Calculated properties

According to r2SCAN, Y₆C₃TeS₂ (C2/m, monoclinic) has a σ_abs/V for a small spherical nanoparticle in water at λ = 400–700 nm of 12 μm²/μm³ and a σ_abs/V for a small spherical nanoparticle in water at λ = 700–1350 nm of 3.8 μm²/μm³. At the r2SCAN level, Co3CrN4 (I-42m) shows a σ_abs/V for a small spherical nanoparticle in water at λ = 400–700 nm of 17 μm²/μm³ and a σ_abs/V for a small spherical nanoparticle in water at λ = 700–1350 nm of 4.9 μm²/μm³.